Computed values

Ni<sub>2</sub>GaSe<sub>2</sub>S in Cc, no. 9
functional: r²SCAN
plasma frequency: 0.43 eV
rms Fermi velocity: 1.42 ×10⁵ m/s
resistivity times mean free path: 469 ×10⁻¹⁶ Ω m²
lowest plasma frequency: 0.25 eV
highest plasma frequency: 0.64 eV
resistivity times mean free path along best axis: 262 ×10⁻¹⁶ Ω m²

SrRhPdGa<sub>2</sub> in P4/nmm, no. 129
functional: r²SCAN
plasma frequency: 4.59 eV
rms Fermi velocity: 5.59 ×10⁵ m/s
resistivity times mean free path: 13.5 ×10⁻¹⁶ Ω m²
lowest plasma frequency: 3.28 eV
highest plasma frequency: 5.12 eV
resistivity times mean free path along best axis: 10.8 ×10⁻¹⁶ Ω m²

Ba<sub>2</sub>AsTe<sub>4</sub> in P2<sub>1</sub>/m, no. 11
functional: r2SCAN+rVV10
plasma frequency: 2.75 eV
rms Fermi velocity: 8.26 ×10⁵ m/s
resistivity times mean free path: 53.8 ×10⁻¹⁶ Ω m²
lowest plasma frequency: 0.34 eV
highest plasma frequency: 4.72 eV
resistivity times mean free path along best axis: 18.2 ×10⁻¹⁶ Ω m²

V<sub>4</sub>ZnAl in P4/mmm, no. 123
functional: r²SCAN
plasma frequency: 2.59 eV
rms Fermi velocity: 2.65 ×10⁵ m/s
resistivity times mean free path: 20.8 ×10⁻¹⁶ Ω m²
lowest plasma frequency: 0.96 eV
highest plasma frequency: 3.10 eV
resistivity times mean free path along best axis: 14.6 ×10⁻¹⁶ Ω m²

Ni5Zn2Sn in I4/mmm
functional: r²SCAN
plasma frequency: 4.91 eV
rms Fermi velocity: 4.93 ×10⁵ m/s
resistivity times mean free path: 10.4 ×10⁻¹⁶ Ω m²
lowest plasma frequency: 4.40 eV
highest plasma frequency: 5.79 eV
resistivity times mean free path along best axis: 7.60 ×10⁻¹⁶ Ω m²

Sr<sub>2</sub>Au<sub>3</sub>SnGe<sub>4</sub> in P-4m2, no. 115
functional: r²SCAN
plasma frequency: 3.52 eV
rms Fermi velocity: 5.99 ×10⁵ m/s
resistivity times mean free path: 25.2 ×10⁻¹⁶ Ω m²
lowest plasma frequency: 2.23 eV
highest plasma frequency: 4.01 eV
resistivity times mean free path along best axis: 20.2 ×10⁻¹⁶ Ω m²

Y2CrIr3 in R-3m
functional: r²SCAN
plasma frequency: 2.44 eV
rms Fermi velocity: 2.55 ×10⁵ m/s
resistivity times mean free path: 23.5 ×10⁻¹⁶ Ω m²
lowest plasma frequency: 2.36 eV
highest plasma frequency: 2.58 eV
resistivity times mean free path along best axis: 21.8 ×10⁻¹⁶ Ω m²

Hf<sub>2</sub>GaAl in P2<sub>1</sub>/m, no. 11
functional: r²SCAN
plasma frequency: 4.80 eV
rms Fermi velocity: 5.66 ×10⁵ m/s
resistivity times mean free path: 12.7 ×10⁻¹⁶ Ω m²
lowest plasma frequency: 3.67 eV
highest plasma frequency: 6.25 eV
resistivity times mean free path along best axis: 7.82 ×10⁻¹⁶ Ω m²

SrCuIrO<sub>5</sub> in C2/c, no. 15
functional: r2SCAN+U
plasma frequency: 0.21 eV
rms Fermi velocity: 0.96 ×10⁵ m/s
lowest plasma frequency: 0.08 eV
highest plasma frequency: 0.26 eV
resistivity times mean free path along best axis: 754 ×10⁻¹⁶ Ω m²

Ag<sub>4</sub>Zn<sub>3</sub>Al<sub>2</sub> in P-1, no. 2
functional: r²SCAN
plasma frequency: 6.86 eV
rms Fermi velocity: 11.8 ×10⁵ m/s
resistivity times mean free path: 12.9 ×10⁻¹⁶ Ω m²
lowest plasma frequency: 6.34 eV
highest plasma frequency: 7.36 eV
resistivity times mean free path along best axis: 11.9 ×10⁻¹⁶ Ω m²

HfPd in Cmcm, no. 63
functional: r²SCAN
plasma frequency: 3.61 eV
rms Fermi velocity: 4.03 ×10⁵ m/s
resistivity times mean free path: 16.8 ×10⁻¹⁶ Ω m²
lowest plasma frequency: 3.45 eV
highest plasma frequency: 3.84 eV
resistivity times mean free path along best axis: 14.9 ×10⁻¹⁶ Ω m²

Sr<sub>2</sub>Ca<sub>3</sub>Sb<sub>3</sub> in P6<sub>3</sub>/mcm, no. 193
functional: r2SCAN+rVV10
plasma frequency: 0.85 eV
rms Fermi velocity: 2.62 ×10⁵ m/s
resistivity times mean free path: 192 ×10⁻¹⁶ Ω m²
lowest plasma frequency: 0.54 eV
highest plasma frequency: 1.26 eV
resistivity times mean free path along best axis: 89.2 ×10⁻¹⁶ Ω m²

BaSr2GaO in P4/mmm
functional: r2SCAN+rVV10
plasma frequency: 1.42 eV
rms Fermi velocity: 2.23 ×10⁵ m/s
resistivity times mean free path: 63.4 ×10⁻¹⁶ Ω m²
lowest plasma frequency: 1.33 eV
highest plasma frequency: 1.60 eV
resistivity times mean free path along best axis: 58.9 ×10⁻¹⁶ Ω m²

LiSrMgSn2 in I-4m2
functional: r²SCAN
plasma frequency: 3.84 eV
rms Fermi velocity: 7.95 ×10⁵ m/s
resistivity times mean free path: 26.8 ×10⁻¹⁶ Ω m²
lowest plasma frequency: 3.21 eV
highest plasma frequency: 4.12 eV
resistivity times mean free path along best axis: 24.2 ×10⁻¹⁶ Ω m²

Eu<sub>5</sub>Sn<sub>2</sub>As<sub>6</sub> in Pbam, no. 55
functional: r2SCAN+rVV10
plasma frequency: 0.95 eV
rms Fermi velocity: 2.24 ×10⁵ m/s
resistivity times mean free path: 147 ×10⁻¹⁶ Ω m²
lowest plasma frequency: 0.62 eV
highest plasma frequency: 1.39 eV
resistivity times mean free path along best axis: 87.6 ×10⁻¹⁶ Ω m²

La<sub>2</sub>MgAlO<sub>6</sub> in R-3, no. 148
functional: r²SCAN
plasma frequency: 1.67 eV
rms Fermi velocity: 1.82 ×10⁵ m/s
resistivity times mean free path: 34.6 ×10⁻¹⁶ Ω m²
lowest plasma frequency: 1.33 eV
highest plasma frequency: 2.19 eV
resistivity times mean free path along best axis: 21.1 ×10⁻¹⁶ Ω m²

NbZn<sub>3</sub>Ga<sub>3</sub> in R-3m, no. 166
functional: r²SCAN
plasma frequency: 5.63 eV
rms Fermi velocity: 10.1 ×10⁵ m/s
resistivity times mean free path: 15.9 ×10⁻¹⁶ Ω m²
lowest plasma frequency: 4.90 eV
highest plasma frequency: 5.97 eV
resistivity times mean free path along best axis: 14.4 ×10⁻¹⁶ Ω m²

Pt<sub>6</sub>Bi<sub>2</sub>P in C2/m, no. 12
functional: r²SCAN
plasma frequency: 3.95 eV
rms Fermi velocity: 3.96 ×10⁵ m/s
resistivity times mean free path: 13.5 ×10⁻¹⁶ Ω m²
lowest plasma frequency: 3.30 eV
highest plasma frequency: 4.46 eV
resistivity times mean free path along best axis: 10.1 ×10⁻¹⁶ Ω m²

Y<sub>7</sub>Rh<sub>2</sub>S<sub>2</sub> in Imm2, no. 44
functional: r²SCAN
plasma frequency: 1.47 eV
rms Fermi velocity: 1.90 ×10⁵ m/s
resistivity times mean free path: 48.1 ×10⁻¹⁶ Ω m²
lowest plasma frequency: 0.85 eV
highest plasma frequency: 2.07 eV
resistivity times mean free path along best axis: 26.7 ×10⁻¹⁶ Ω m²

SrCaMg<sub>2</sub>Si<sub>2</sub> in P-3m1, no. 164
functional: r²SCAN
plasma frequency: 1.63 eV
rms Fermi velocity: 5.27 ×10⁵ m/s
resistivity times mean free path: 102 ×10⁻¹⁶ Ω m²
lowest plasma frequency: 1.52 eV
highest plasma frequency: 1.83 eV
resistivity times mean free path along best axis: 90.7 ×10⁻¹⁶ Ω m²

Na<sub>3</sub>PtSb<sub>2</sub> in Immm, no. 71
functional: r2SCAN+rVV10
plasma frequency: 2.85 eV
rms Fermi velocity: 5.42 ×10⁵ m/s
resistivity times mean free path: 35.9 ×10⁻¹⁶ Ω m²
lowest plasma frequency: 1.25 eV
highest plasma frequency: 4.08 eV
resistivity times mean free path along best axis: 21.3 ×10⁻¹⁶ Ω m²

La<sub>2</sub>SiTe in R-3m, no. 166
functional: r2SCAN+rVV10
plasma frequency: 1.00 eV
rms Fermi velocity: 3.64 ×10⁵ m/s
resistivity times mean free path: 192 ×10⁻¹⁶ Ω m²
lowest plasma frequency: 0.84 eV
highest plasma frequency: 1.07 eV
resistivity times mean free path along best axis: 170 ×10⁻¹⁶ Ω m²

Mg<sub>2</sub>TiZn<sub>6</sub> in P6/mmm, no. 191
functional: r²SCAN
plasma frequency: 4.79 eV
rms Fermi velocity: 6.66 ×10⁵ m/s
resistivity times mean free path: 15.3 ×10⁻¹⁶ Ω m²
lowest plasma frequency: 4.78 eV
highest plasma frequency: 4.81 eV
resistivity times mean free path along best axis: 13.8 ×10⁻¹⁶ Ω m²

Ca2MgPd5Zn2 in P4/mbm
functional: r²SCAN
plasma frequency: 4.41 eV
rms Fermi velocity: 5.72 ×10⁵ m/s
resistivity times mean free path: 16.4 ×10⁻¹⁶ Ω m²
lowest plasma frequency: 3.68 eV
highest plasma frequency: 5.60 eV
resistivity times mean free path along best axis: 12.0 ×10⁻¹⁶ Ω m²